{"compound": "amorphous Si3N4 with 4.3 NH2 and 4.3 NH per nm²", "system": "reaction N-H* + Ta(NMe2)5 → N-Ta(NMe2)4* + HNMe2 (Ta(NMe2)5 = pentakis(dimethylamido)tantalum), 1.16 nm² cell, gas at 10 Pa", "method": "transition-state theory on ωB97M-V//r2SCAN+rVV10", "remark": "not checked against measurements; its edge-sharing tetrahedra may be unusually reactive; one patch of a glass that a learned potential made; the slab has a lower form", "common logarithm of k_des in s⁻¹ for the volatile product at 250 °C": 12.7}
{"compound": "(111) surface of TiN with a full oxygen overlayer where the next nitrogen layer would lie and hydrogen on every third oxygen atom", "system": "surface O atom (bonded to 3 Ti, and to B of the adsorbate; level with the adsorbate-free surface's top heavy atom) beside intact adsorbed BF3, surface coverage 1.08 nm⁻²", "method": "PBEsol ΔSCF on r2SCAN+rVV10 geometries", "remark": "its lab check passed, but had no case like this; an idealized termination", "O 1s binding energy (referenced to the Fermi level, calibrated to one measured line) [eV]": 531.52}
{"compound": "amorphous indium gallium zinc oxide with an atomic ratio of In:Ga:Zn = 1:1:4", "system": "non-defective", "method": "LAK on r2SCAN geometries", "remark": "such values missed their lab check; a learned potential made the glass", "mean size of the quadrupole coupling C_Q of ⁶⁷Zn (highest of 4 quenched samples) [MHz]": 21.8, "scatter (1σ) of the mean size of the quadrupole coupling C_Q of ⁶⁷Zn (over 4 quenched samples) [MHz]": 1.4, "mean size of the quadrupole coupling C_Q of ⁷¹Ga (mean over 4 quenched samples) [MHz]": 15.1, "mean size of the quadrupole coupling C_Q of ⁷¹Ga (lowest of 4 quenched samples) [MHz]": 13.9, "mean size of the quadrupole coupling C_Q of ⁷¹Ga (highest of 4 quenched samples) [MHz]": 15.6, "scatter (1σ) of the mean size of the quadrupole coupling C_Q of ⁷¹Ga (over 4 quenched samples) [MHz]": 0.8}
{"compound": "pristine amorphous HfO2", "system": "reaction HfCl4 → HfCl3* + Cl*, supercell area 1.19 nm², p_gas = 10 Pa", "method": "transition-state theory on r2SCAN+rVV10", "remark": "this method missed its lab check on sticking probabilities; an unconfirmed saddle; one patch of a glass that a learned potential made; other bonds change too; the adsorbed molecule has a nearly broken bond; the product can fall back, so it assumes a further step that takes 1 s; with estimated vibrations", "log10 of the net turnover frequency in s⁻¹ at 150 °C, neglecting competing reactions": 3.2, "log10 of the net turnover frequency in s⁻¹ at 250 °C, neglecting competing reactions": 2.6, "log10 of the net turnover frequency in s⁻¹ at 350 °C, neglecting competing reactions": 2.2, "log10 of the net turnover frequency in s⁻¹ at 450 °C, neglecting competing reactions": 1.9}
{"compound": "entrance-channel complex of the gas-phase Si(OCH3)3(CH2CH2CH3) + Si(O)(OSiH3)3 → Si(OCH3)3(CH2CH2CH2) + Si(OH)(OSiH3)3 reaction", "system": "doublet; second reactant: a molecular model of a non-bridging oxygen, which is an Si-O radical; surface modeled: silica", "method": "PW6B95-D3(BJ)//ωB97X-D3(BJ)", "remark": "not checked against measurements", "ΔH_298 with respect to the isolated reactants [kJ/mol]": -44.6}
{"compound": "As–In pair (neutral atoms, isolated)", "system": "collision: head-on, energy: CM frame, electronic state: lowest found", "method": "scalar-relativistic r2SCAN", "remark": "not checked against measurements", "distance of closest approach at 1 eV [Å]": 1.958, "distance of closest approach at 3 eV [Å]": 1.832, "distance of closest approach at 10 eV [Å]": 1.624, "distance of closest approach at 30 eV [Å]": 1.389, "distance of closest approach at 100 eV [Å]": 1.122, "distance of closest approach at 300 eV [Å]": 0.895}
{"compound": "Ti-site-substituted CaTiO3 in the perovskite structure (2 Hf per 8 f.u.)", "system": "stress-free P21 structure, one SQS configuration, axes of the pseudocubic cell with a ≤ b ≤ c", "method": "PBEsol on r2SCAN+rVV10 geometries", "remark": "not checked against measurements", "mean Born dynamical charge of titanium in the a direction [e]": 6.54, "bb component of the Born effective charge tensor averaged over Ti sites [e]": 6.39, "average c-axis Born charge of titanium [e]": 6.42, "mean Born dynamical charge of oxygen in the a direction [e]": -2.98, "bb component of the Born effective charge tensor averaged over O sites [e]": -2.95, "average c-axis Born charge of oxygen [e]": -2.88}
{"compound": "mono-H-terminated Si(111), one H per top-layer Si", "system": "etch step (*Si)SiCl3 + Cl(g) → *Si• + SiCl4(g) (Cl• breaking the last Si-Si back bond; once the site has reacted with 2 HCl), 1.15 nm² surface cell", "method": "r2SCAN+rVV10", "remark": "its electronic state is in doubt; without the halogen atom's spin-orbit coupling", "ZPE correction to the transition-state energy (vs. separated reactants) [eV]": 0.00}